First-principles data

Calculations on an Al-on-In substitution in bixbyite indium oxide (charge +1, spin 1/2, on the In site with 6 O at a mean 2.19 Å, about C2 symmetry, nucleus: In with 5 O at 2.11 to 2.19 Å, 2.53 Å from the atom with the most spin, mean of 2 alike) with HSE06 hybrid DFT yield a ¹¹⁵In nuclear quadrupole coupling constant of -134 MHz, an asymmetry parameter η of 0.44, a Voronoi spin population of the atom of 0.000 electrons, a local s-channel spin population (PAW-sphere projection) of -0.005 electrons, a site-projected net spin of p character (PAW sphere) of -0.003 electrons and a d-orbital spin population in the atom's PAW sphere of 0.005 electrons.